Simulation summary

[PBEsol+DMFT] Li4RuH6 [R-3c], neutral H vacancy, 44 atoms per supercell: largest lasting magnetic moment of any d shell in the paramagnetic regime = 0.378 μB, largest instantaneous d-shell moment m_inst = 1.200 μB
[PBEsol+DMFT] A15 V3Ge [Pm-3n], Sn substituting for Ge, 1/8 substitution: largest lasting magnetic moment of any d shell in the paramagnetic regime = 0.335 μB, largest instantaneous d-shell moment m_inst = 1.909 μB
[PBEsol+DMFT] Ni3In [Pm-3m], Sb substituting for In, 1/8 substitution: largest lasting magnetic moment of any d shell in the paramagnetic regime = 0.182 μB, largest instantaneous d-shell moment m_inst = 0.998 μB
[PBEsol+DMFT] Fe2Ir4GaAl [P4/mmm], neutral Ir-on-Al antisite, 32-atom cell: largest lasting magnetic moment of any d shell in the paramagnetic regime = 2.877 μB, largest instantaneous d-shell moment m_inst = 3.025 μB
[PBEsol+DMFT] Pd2NiZn [P4/mmm]: largest lasting magnetic moment of any d shell in the paramagnetic regime = 0.882 μB, largest instantaneous d-shell moment m_inst = 1.040 μB
[PBEsol+DMFT] FePd9Sn2 [P4/mmm]: largest lasting magnetic moment of any d shell in the paramagnetic regime = 3.032 μB, largest instantaneous d-shell moment m_inst = 3.131 μB
[PBEsol+DMFT] Y5Ni2Te [Fmmm], Br substituting for Te, 1/4 substitution: largest lasting magnetic moment of any d shell in the paramagnetic regime = 0.031 μB, largest instantaneous d-shell moment m_inst = 1.033 μB
[PBEsol+DMFT] CoCr2Te4 [C2/m]: largest lasting magnetic moment of any d shell in the paramagnetic regime = 3.411 μB, largest instantaneous d-shell moment m_inst = 3.629 μB
[PBEsol+DMFT] SrRuGe3 [P6_3/mmc]: largest lasting magnetic moment of any d shell in the paramagnetic regime = 0.052 μB, largest instantaneous d-shell moment m_inst = 1.418 μB, quasiparticle mass renormalization = 1.065
[PBEsol+DMFT] LaNi2BiAs [P4/nmm]: largest lasting magnetic moment of any d shell in the paramagnetic regime = 0.063 μB, largest instantaneous d-shell moment m_inst = 0.988 μB, quasiparticle mass renormalization = 1.246
[PBEsol+DMFT] TiCo4Cu [F-43m], Pt substituting for Cu, 1/4 substitution: largest lasting magnetic moment of any d shell in the paramagnetic regime = 0.533 μB, largest instantaneous d-shell moment m_inst = 1.617 μB
[PBEsol+DMFT] D03-ordered Fe3Al, Ta substituting for Fe (next to 8 Fe), 1/24 substitution: largest lasting magnetic moment of any d shell in the paramagnetic regime = 2.321 μB, largest instantaneous d-shell moment m_inst = 2.615 μB
[PBEsol+DMFT] Hf4Zr4MoW3Ir4 [P-43m]: largest lasting magnetic moment of any d shell in the paramagnetic regime = 0.204 μB, largest instantaneous d-shell moment m_inst = 1.692 μB, quasiparticle mass renormalization = 1.020
[PBEsol+DMFT] Mn5Si (10-10) [P-62m], 11.0 Å thin film: largest lasting magnetic moment of any d shell in the paramagnetic regime = 3.110 μB, largest instantaneous d-shell moment m_inst = 3.365 μB
[PBEsol+DMFT] CrGa2Sb2 [Ibam], (010) surface, 17.5 Å film: largest lasting magnetic moment of any d shell in the paramagnetic regime = 2.234 μB, largest instantaneous d-shell moment m_inst = 2.803 μB
[PBEsol+DMFT] hcp Co [P63/mmc]: largest lasting magnetic moment of any d shell in the paramagnetic regime = 0.632 μB, largest instantaneous d-shell moment m_inst = 1.581 μB